Formula, Space group, System, Functional, Result, experimental value
Mg2AlCr3S8, R-3m, -, r2SCAN, volume per atom 18.8 Å3/atom, -
monoclinic As1 Sb1 Se3, P2₁/c, -, HSE06, calculated band gap Eg 1.71 eV, -
monoclinic Cu13 Ga2, C2/m, -, r2SCAN, ratio of the DOS at EF to the average DOS on the emptier side 1.105; average density of states on the emptier side 0.25 per eV per atom, -
hexagonal iron monosilicide (FeSi), P6/mmm, -, r2SCAN, volume per atom 12.9 Å3/atom, -
tetragonal Mn1 Pt4, I4/m, -, r2SCAN, mass density 18.35 g/cm3; energy relative to the most stable decomposition products 68 meV per atom; cohesive energy per atom 5.54 eV per atom; DOS(EF) 1.09 per eV per atom, -
tetragonal K2 N2 Si1, I4̄2d, -, r2SCAN, mass density 3.28 g/cm3; energy relative to the most stable decomposition products 224 meV per atom; cohesive energy per atom 3.68 eV per atom, -
Rh2FeSn, I4/mmm, -, r2SCAN, formation energy from the elements -0.38 eV per atom, -
CsHSeO4, P21/c, -, HSE06, calculated band gap Eg 5.97 eV, -
Li(O2)4, R-3m, -, r2SCAN, mass density 2.05 g/cm3; energy relative to the most stable decomposition products 56 meV per atom; cohesive energy per atom 3.01 eV per atom; DOS(EF) 0.03 per eV per atom, -
triclinic C4 F12 P2, P1̄, -, r2SCAN+rVV10, bulk modulus K 12 GPa, -
orthorhombic O5 Sr1 V2, Pmmn, -, HSE06, calculated band gap Eg 3.28 eV, -
B2 MgAu, -, -, r2SCAN, modulus of elasticity in shear 33 GPa; tensile modulus 90 GPa, -
tetragonal O4 V1 Zn2, P4₁22, -, r2SCAN+rVV10, volume per atom 10.5 Å3/atom, -
(001)-oriented monoclinic Bi1 Cd1 P1 surface, C2, -, r2SCAN+rVV10, γ_surf 0.49 J/m², -
triclinic Cr1 Mo1 O7 V1, P1̄, -, HSE06, net spin moment 0.00 Bohr magnetons per atom, -
orthorhombic Pd1 Sn1 Sr1, Pnma, non-spin-polarized, r2SCAN, mass density 6.98 g/cm3; cohesive energy per atom 3.84 eV per atom; DOS(EF) 0.39 per eV per atom, -
tetragonal O1 Se1 Zn2, I4̄2d, -, r2SCAN, bulk modulus K 98 GPa, -
(112)-oriented tetragonal Ga2 La1 Pd2 surface, P4/nmm, -, r2SCAN, γ_surf 1.08 J/m², -
triclinic Ga1 Ni1 O3, P1̄, -, r2SCAN+U, mass density 6.21 g/cm3; energy relative to the most stable decomposition products 113 meV per atom, -
monoclinic Cl1 Ho1 O3 Ti1, C2/m, -, r2SCAN+rVV10, bulk modulus K 110 GPa, -
GaAsSe3, Cmc21, -, rev-vdW-DF2, mass density 5.51 g/cm3; energy relative to the most stable decomposition products 59 meV per atom, -
trigonal Ba1 Ca2 N2, P3̄m1, -, derived from diffusion Monte Carlo on cohesion (with LDA's fixed nodes) and from the RPA on formation and cohesion (on r2SCAN's orbitals), cohesive-energy deficit in the random-phase approximation (RPA) 0.22 eV per atom, -
tetragonal Co1 Pb2, I4/mcm, non-spin-polarized, r2SCAN, calculated band gap Eg 0.00 eV, -
orthorhombic Al4 Nd1 Ni1, Cmcm, -, r2SCAN, bulk modulus K 94 GPa, -
tetragonal Ge1 Si2 Tb5, I4/mcm, non-spin-polarized, r2SCAN, mass density 7.86 g/cm3; DOS(EF) 1.165 per eV per atom, -
L10 NiPt, P4/mmm, -, the RPA on formation and cohesion (on r2SCAN's orbitals), RPA atomization energy per atom 5.02 eV per atom; energy of formation from the elements within the RPA -0.104 eV per atom, "Pt0.5Ni0.5 (alloy, Fm-3m): formation enthalpy = -0.09601 eV/atom (298 K, solid solution, from solid Pt and Ni)"
monoclinic Fe1 Mn2 O6 Ta1, Pc, -, r2SCAN, formation energy from the elements -2.27 eV per atom, -
monoclinic strontium fluoroberyllate (SrBeF₄), P2₁/c, -, "diffusion Monte Carlo on cohesion (with LDA's fixed nodes, against r2SCAN+rVV10)", DMC correction to E_coh -0.09 eV per atom, -
monoclinic Mg6 S1 Se5, C2/m, -, r2SCAN+rVV10, bulk modulus K 70 GPa, -
monoclinic Ca4 I5 P1, C2/m, -, r2SCAN, formation energy from the elements -1.78 eV per atom, -
orthorhombic rubidium tetrathiomolybdate (Rb₂MoS₄), Pnma, (111)-oriented surface, r2SCAN+rVV10, γ_surf 0.27 J/m², -
(202̄1)-oriented hexagonal Ga3 Os1 Y2 surface, P6₃/mmc, -, r2SCAN, γ_surf 1.53 J/m², -